First-principles data

formula & system & functional & remark & result \\
\hline
CH3NCH2(a) → CH3NCH(a) + H(a) on IrAl(110)-Al/Ir & - & optB88-vdW//rev-vdW-DF2 & the same calculation in rev-vdW-DF2 missed its lab check; the saddle has no imaginary mode on a rigid slab & activation barrier from the adsorbed reactant 0.61 eV; energy of the transition state relative to the gas-phase reactant -1.00 eV \\
complex of W-site vanadium and a neighboring hydrogen adatom in freestanding single-layer 2H-WS2 & - & DFT-HSE06 & the same atoms are lower as another defect; such sites, shapes and spins missed their lab check & net spin moment (charge +1) 1 μB; distance from the V atom to its nearest neighbour, S (charge +1) 2.31 Å; Bader charge of the V atom (charge +1) 1.43 e; distance from the H atom to its nearest neighbour, S (charge +1) 1.35 Å; height of the H atom above the sheet's outer atomic plane (charge +1) 1.20 Å; Bader charge of the H atom (charge +1) 0.09 e \\
the gas-phase abstraction SiBr4 + SiCl3 → SiBr3 + SiBrCl3 & - & ωB97M-V//ωB97X-D3(BJ) & - & Eckart tunneling factor at the highest transition state (100 °C) 1; Eckart tunneling factor at the highest transition state (200 °C) 1; Eckart tunneling factor at the highest transition state (300 °C) 1; Eckart tunneling factor at the highest transition state (400 °C) 1 \\
gaseous MoCl5(NHMe) & name: pentachloro(methylamido)molybdenum & ωB97M-V//ωB97X-D3(BJ) & not checked against measurements; far from the other functionals & vertical electron affinity 4.28 eV; adiabatic electron affinity 4.59 eV; anion vertical detachment energy 4.76 eV \\
gas-phase protolysis Ni(CH2CHCH2)Cp + N2H4 → Ni(NH2NH)Cp + CH3CHCH2 & - & ωB97X-D3(BJ) & - & activation entropy at 298 K and 1 bar (from separated reactants, singlet path) -161.0 J/(mol K); zero-point contribution to the activation enthalpy (from separated reactants, singlet path) -8.3 kJ/mol \\
aqueous reaction H3PO4 + Al(OH)2(OAlF(OH)(H2O))(H2O) → P(O)(OH)2(OAlF(OH)(H2O)) + Al(OH)3(H2O) & undissociated molecules at 1 mol/L in pure water, no explicit solvent & ωB97M-V/SMD//B3LYP-D4 & checked against only a few measurements & Gibbs energy of reaction at 25 °C 0.1 kJ/mol; electronic energy of reaction 3.6 kJ/mol \\
InCl2(H2O)–PH2 molecule in water & before any attack on the bond shown by the dash & ωB97M-V/SMD//B3LYP-D4 & - & In-P Wiberg bond order (bond to the leaving group) 0.93; intrinsic atomic orbital charge on the central In 1.11 e; intrinsic atomic orbital charge on the leaving P -0.23 e; HOMO energy -9.308 eV; LUMO energy (may be a diffuse state) 0.065 eV \\
amorphous In-Ga-Zn oxide (In:Ga:Zn = 2:1:1) & H atom (neighbours Ga at 1.71 Å (which has 3 O), Zn at 1.85 Å (4 O), In at 2.23 Å (5 O); nearest O at 2.51 and 2.59 Å) at an O vacancy holding two H (charge +2; as one H on metal and a hydroxyl; the missing O was bonded to 1 In, 1 Ga and 1 Zn; nearest metals Ga at 1.8 Å, Zn at 2.1 Å, In at 2.1 Å, Ga at 3.0 Å and Zn at 3.6 Å) & LAK on r2SCAN geometries & such values missed their lab check, which had only other elements; a learned potential made the glass; includes a lasting rearrangement of the glass; the sign means little, as η is near 1 & quadrupole coupling C_Q of ²H 0.040 MHz; field-gradient asymmetry η 0.94 \\
elementary step SiCl2N(CH3)2* → N(CH3)2* + SiCl2* on Ni-terminated δ-phase Ni2Si(100) (b < a < c setting) & - & harmonic transition-state theory on RPBE//rev-vdW-DF2 & - & log10 of the forward rate constant in s⁻¹ (200 °C) 0.6; log10 of the forward rate constant in s⁻¹ (300 °C) 2.8; log10 of the forward rate constant in s⁻¹ (400 °C) 4.4; log10 of the backward rate constant in s⁻¹ (300 °C, per site at unit coverages) 7.0 \\
amorphous InGaZnO4 of low density (5.53 g/cm³) & O atom (bonded to 2 Ga and 1 Zn; 2.91 Å from the defect) (the higher in coupling of 2 such) at an O vacancy holding one H (charge -1; as H on metal; the missing O was bonded to 1 Ga and 2 Zn; nearest metals Ga at 1.6 Å, Zn at 2.4 Å, Zn at 2.8 Å, Zn at 3.3 Å and Ga at 3.3 Å) & HSE06 on r2SCAN geometries & such values missed their lab check; a learned potential made the glass; metals trap two of the electrons, and in HSE06 such forms are almost never as stable as charge +1 & quadrupole coupling C_Q of ¹⁷O 5.49 MHz \\
gaseous ZrCp(OtBu)3 & - & PBE0-D3(BJ) & - & shortest Zr-C distance (centre to ligand) 2.554 Å; longest Zr-C distance (centre to ligand) 2.566 Å; Zr-O distance (centre to ligand) 1.928 Å; intrinsic atomic orbital charge on the central Zr 1.50 e; Bader charge on the central Zr 2.52 e \\
surface reaction HCOOH(ads) + O(ads) → HCOO(ads) + OH(ads) on W(110) & - & harmonic transition-state theory on rev-vdW-DF2 & this method missed its lab check on barriers & log10 of the forward rate constant in s⁻¹ (200 °C, per site at unit coverages) 9.6; log10 of the forward rate constant in s⁻¹ (300 °C, per site at unit coverages) 10.2; log10 of the forward rate constant in s⁻¹ (400 °C, per site at unit coverages) 10.6; log10 of the backward rate constant in s⁻¹ (300 °C, per site at unit coverages) 11.6 \\
CHCO/Ru(10-11) & - & rev-vdW-DF2 & this method missed its lab check & formation energy (against CH4(g), H2O(g) and H2(g)) 1.72 eV \\
tetragonal (P42/nmc) ZrO2 with Si on 6.25% of the cation sites and Sn on 6.25% of the cation sites & stress-free, one quasi-random Zr28Si2Sn2O64 cell & r2SCAN+rVV10 & the tetragonal cell is distorted, and is tetragonal only on average; the cell is held, and may deform if free & mean Born effective charge of Si 3.88 e; mean Born effective charge of Zr 5.38 e; mean Born effective charge of Sn 4.57 e; mean Born effective charge of O -2.62 e \\
the Σ17 (410)[001] symmetric tilt grain boundary in rutile SnO2 & - & DFT-PBEsol & not checked against measurements; a lower structure may exist; may depend on the cell's size & work of separation 1.36 J/m² \\
Ti(NH3) adsorbed on N/Ti-terminated TiN(100) & - & optB88-vdW//rev-vdW-DF2 & the same calculation in rev-vdW-DF2 missed its lab check & formation energy (against Ti(s) and NH3(g)) 0.95 eV \\